We ran BEEF-vdW on orthorhombic NiVTiSi3 (Amm2, No. 38) and found that its ΔHf is -0.42 eV/atom. We ran PBEsol on orthorhombic Mn4NbZr3 (Pmmm, No. 47) and found that its electronic density of states near the Fermi level (within about 0.2 eV) is 1.017 states/eV per atom, its spin polarisation of the electronic states near the Fermi level is -35.46 % and its largest local magnetic moment (spin contribution) is 0.551 μB. When tetragonal BaSiN2 (I-42d, No. 122) is calculated with MACE-MPA-0 (machine-learned potential), the bulk modulus B is 120 GPa. We ran vdW-DF-C09 on hexagonal W3TaTe8 (P-6m2, No. 187) (remark: doubtful: it includes the strain energy of another functional's geometry) and found that its ΔHf is -0.04 eV/atom. When tetragonal Ag3Ta2 (I4/mmm, No. 139) is calculated with PBEsol, the elastic modulus C33 is 217.7 GPa, the elastic modulus C44 is 88.06 GPa, the ν_VRH is 0.364, the isotropic aggregate VP is 4.128 km/s, the polycrystalline shear wave velocity is 1.908 km/s and the elastic Debye temperature θD is 249.8 K. When triclinic BiAg2SrF8 (P-1, No. 2) is calculated with SevenNet-l3i5 (machine-learned potential), the isotropic shear modulus μ (Hill approximation) is 17.71 GPa, the polycrystalline Young's modulus (Hill) is 47.31 GPa, the ν_VRH is 0.336, the isotropic aggregate VP is 3.513 km/s, the polycrystalline shear wave velocity is 1.746 km/s and the elastic Debye temperature θD is 232.3 K. When tetragonal ordered HgSe0.5S0.25Te0.25 (I-42m, No. 121) is calculated with Stillinger-Weber (force field), the lowest q = 0 optical phonon frequency ν_opt (minus sign if imaginary) is 59.94 1/cm. When Hf3SiO (Cmcm) (at 6 GPa) is calculated with r2SCAN, the electronic density of states near the Fermi level (within about 0.2 eV) is 0.262 states/eV per atom. When BaCaNb2O6 (P4/mmm) is calculated with PBEsol, the electronic density of states near the Fermi level (within about 0.2 eV) is 0.247 states/eV per atom. We ran r2SCAN on Nb3WCo2Si4 (C2) and found that its cell volume per atom is 13.7 Å³/atom. We ran LDA on beta-InSe (P63/mmc) (at 0.5 GPa) and found that its cell volume per atom is 28.3 Å³/atom. When tetragonal HfCs2ClBr5 (I4mm, No. 107) is calculated with TPSSh, the theoretical bandgap energy is 4.22 eV. When triclinic BiHfSr2O6 (P-1, No. 2) is calculated with r2SCAN, the theoretical density is 7.468 g/cc, the avg. NN distance rNN is 2.171 Å, the cell length a is 5.888 Å, the b lattice parameter is 5.889 Å, the length of lattice vector c is 5.929 Å and the average distance from the Sr site to its 12 nearest neighbors is 2.981 Å. When PbFe4As10O22 (P-1) (-1% biaxial strain in the (001) plane) is calculated with HISS (remark: not the ground state), the largest local magnetic moment (spin contribution) is 4.270 μB. We ran TASK on rhombohedral Al4ZnAs4S (R3m, No. 160) (-3.6% biaxial strain in the (0001) plane) and found that its hole effective mass (harmonic mean over directions) is 0.391 m0. We ran GLLB-SC on monoclinic ordered ScGa2Al0.5In0.5O6 (C2, No. 5) (-1% uniaxial strain along [100]) (remark: doubtful: the differences between the cells may be largely numerical noise or rounding) and found that its hole effective mass (harmonic mean over directions) is 2.906 m0. We ran PBEsol on Cd3Zn3S2Se4 (Cm) and found that its hole effective mass (harmonic mean over directions) is 0.255 m0. When ZnS (P3m1) is calculated with r2SCAN, the theoretical bandgap energy is 2.71 eV. Measurements on ZnS (phase not stated) find a band gap of 3.8 eV (n-type). We ran SevenNet-l3i5 (machine-learned potential) on tetragonal TaPbNO2 (P4/mmm, No. 123) (on the lattice of BaTaNO2) and found that its bulk modulus B is 169 GPa. We ran r2SCAN on monoclinic ordered In0.6Al0.4P (C2/m, No. 12) (+1.2% biaxial strain in the (001) plane) and found that its electronic density of states near the Fermi level (within about 0.2 eV) is 0.420 states/eV per atom, its E_strained − E_unstrained is 2.905 meV/atom and its average in-plane stress (σxx + σyy)/2 (tensile > 0) is 1.966 GPa. When tetragonal NbCs2O3F (I4mm, No. 107) is calculated with BLYP (remark: doubtful), the electron band mass is 0.45 m0. When C52H46O4 (P-1) (at 4 GPa) is calculated with r2SCAN+D3(BJ) (remark: doubtful: the cell isn't fully relaxed; without LO-TO splitting), the highest phonon wavenumber at q = 0 (without LO–TO splitting) is 3296 1/cm. When tetragonal Pd8W (I4/mmm, No. 139) is calculated with MACE-MPA-0 (machine-learned potential), the isotropic shear modulus μ (Hill approximation) is 68.29 GPa, the polycrystalline Young's modulus (Hill) is 181.9 GPa, the elastic modulus C11 is 287.3 GPa, the elastic modulus C12 is 96.77 GPa, the elastic modulus C13 is 155.6 GPa and the elastic modulus C33 is 236.4 GPa. We ran r2SCAN+rVV10 on monoclinic AlBNP (C2/m, No. 12) and found that its theoretical bandgap energy is 1.62 eV. When tetragonal Ni4PdCo2 (I4mm, No. 107) is calculated with PBEsol+DMFT, the largest long-lived d-shell local moment in the paramagnetic state is 1.415 μB, the max. d-shell μ_inst is 1.807 μB and the ratio of the quasiparticle effective mass to the band mass is 2.859. When FeNi (R-3m) is calculated with MEAM (force field), the E − E(CsCl-type) is -19.59 meV/atom. We ran r2SCAN on monoclinic AgCsS3 (C2/c, No. 15) (+2% biaxial strain in the (001) plane, other dimensions held) and found that its E_strained − E_unstrained is 2.133 meV/atom and its average in-plane stress (σxx + σyy)/2 (tensile > 0) is 0.652 GPa. When orthorhombic Bi2TaYO8 (Cmm2, No. 35) is calculated with SevenNet-0 (machine-learned potential), the cell volume per atom is 14.7 Å³/atom. When rhombohedral C3H12BN (trimethylamine borane) (R3m, No. 160) is calculated with AFQMC, the cohesive energy Ec is 3.819 eV/atom. We ran HSE06 on cubic SnGd3O (Pm-3m, No. 221) and found that its magnetization M is 4.61 μ_B/atom. When monoclinic ordered BaTe0.5Se0.5S (Pm, No. 6) is calculated with optB88-vdW, the theoretical Eg^dir is 0.477 eV. We ran r2SCAN on tetragonal Al2TlZr (P4/mmm, No. 123) and found that its bulk modulus B is 92 GPa.